Calculated properties

Task: estimate the GGA-PBE result for rutile hafnia (+1.2% biaxial strain in the (001) plane).
Answer: out-of-plane strain ε⊥ for the (001) orientation -0.706 %

Q: What does GGA-PBEsol give for tetragonal Ga5In2N7 (I-4m2, no. 119) (+1.6% biaxial strain in the (001) plane)?
A: The out-of-plane strain ε⊥ for the (001) orientation is -1.857 %.

Task: estimate the GGA-PBE result for tetragonal SnTiBa2O6 (P4mm, no. 99) (+1% biaxial strain in the (001) plane).
Answer: out-of-plane strain ε⊥ for the (001) orientation -0.874 %

Q: What does GGA-PBEsol give for tetragonal ordered W0.75Mo0.25O3 (P4mm, no. 99) (+2% biaxial strain in the (001) plane)?
A: The out-of-plane strain ε⊥ for the (001) orientation is -1.485 %.

Q: What does PBE+D3(BJ) give for tetragonal Fe4AsPCl2 (P4mm, no. 99) (+2% biaxial strain in the (001) plane)?
A: The out-of-plane strain ε⊥ for the (001) orientation is -1.532 %.

Q: What does GGA-PBEsol give for tetragonal dimolybdenum nitride (+2.4% biaxial strain in the (001) plane)?
A: The out-of-plane strain ε⊥ for the (001) orientation is -2.458 %.

Task: estimate the GGA-PBEsol result for tetragonal Ru2CeSi2 (I4/mmm, no. 139) (-1% biaxial strain in the (001) plane).
Answer: out-of-plane strain ε⊥ for the (001) orientation 0.873 %

Q: What does r²SCAN give for tetragonal Pd3As (I-4, no. 82) (+2% biaxial strain in the (001) plane)?
A: The out-of-plane strain ε⊥ for the (001) orientation is -2.714 %.

Q: What does GGA-PBEsol give for tetragonal ordered MgSn0.5Si0.5N2 (I-4, no. 82) (+3% biaxial strain in the (001) plane)?
A: The out-of-plane strain ε⊥ for the (001) orientation is -4.490 %.

Task: estimate the GGA-PBEsol result for CaFeF4 (I4/mcm) (-2.4% biaxial strain in the (001) plane).
Answer: out-of-plane strain ε⊥ for the (001) orientation 1.456 %

Task: estimate the GGA-PBEsol result for tetragonal Co7Mn (P4/mmm, no. 123) (+2% biaxial strain in the (001) plane).
Answer: out-of-plane strain ε⊥ for the (001) orientation -2.924 %

Q: What does GGA-PBEsol give for ScBa2BiO6 (P4/mmm) (+3% biaxial strain in the (001) plane)?
A: The out-of-plane strain ε⊥ for the (001) orientation is -1.473 %.

Q: What does GGA-PBEsol give for tetragonal ordered Hf0.2Zr0.8O2 (I4/mmm, no. 139) (-0.75% biaxial strain in the (001) plane)?
A: The out-of-plane strain ε⊥ for the (001) orientation is 0.298 %.

Q: What does GGA-PBEsol give for Cu (copper) (+1% biaxial strain in the (001) plane) (remark: doubtful)?
A: The out-of-plane strain ε⊥ for the (001) orientation is -1.151 %.

Q: What does GGA-PBEsol give for Li2PbGeS4 (I-4) (-3% biaxial strain in the (001) plane)?
A: The out-of-plane strain ε⊥ for the (001) orientation is 3.823 %.

Task: estimate the GGA-PBE result for tetragonal Fe2Ti2Ba2As4O (I4/mmm, no. 139) (+3.6% biaxial strain in the (001) plane) (remark: doubtful).
Answer: out-of-plane strain ε⊥ for the (001) orientation -3.701 %

Q: What does GGA-PBEsol give for tetragonal IrO2 (iridium dioxide) (P42/mnm, no. 136) (-0.75% biaxial strain in the (001) plane)?
A: The out-of-plane strain ε⊥ for the (001) orientation is 0.490 %.

Q: What does GGA-PBEsol give for tetragonal perovskite BTO (-0.5% biaxial strain in the (001) plane)?
A: The out-of-plane strain ε⊥ for the (001) orientation is 0.692 %.

Task: estimate the GGA-PBEsol result for Zr4CP4 (I4/mmm) (-0.75% biaxial strain in the (001) plane).
Answer: out-of-plane strain ε⊥ for the (001) orientation 0.956 %

Q: What does r²SCAN give for tetragonal Th2SbN2 (I4/mmm, no. 139) (-1% biaxial strain in the (001) plane)?
A: The out-of-plane strain ε⊥ for the (001) orientation is 0.781 %.

Task: estimate the r²SCAN result for Sr2ZrSnO6 (I4/m) (+2.25% biaxial strain in the (001) plane).
Answer: out-of-plane strain ε⊥ for the (001) orientation -1.258 %

Q: What does GGA-PBE give for tetragonal NbTiO4 (I-4m2, no. 119) (+1.6% biaxial strain in the (001) plane)?
A: The out-of-plane strain ε⊥ for the (001) orientation is -2.445 %.

Q: What does GGA-PBEsol give for tetragonal SnMnAg2S4 (I-42m, no. 121) (-1% biaxial strain in the (001) plane)?
A: The out-of-plane strain ε⊥ for the (001) orientation is 1.428 %.

Task: estimate the GGA-PBEsol result for tetragonal Ca4PSbO (I4mm, no. 107) (+0.8% biaxial strain in the (001) plane).
Answer: out-of-plane strain ε⊥ for the (001) orientation -0.472 %